DFT results

formula	system	theory	remark	formation energy relative to 0.5 perovskite CaTiO3 + 0.5 perovskite CaHfO3 [meV per formula unit]
Hf-substituted perovskite CaTiO3 (4 Hf on Ti sites per 8 formula units)	single SQS, relaxed to zero stress	HSE06 on r2SCAN+rVV10 geometries	not checked against measurements	76.4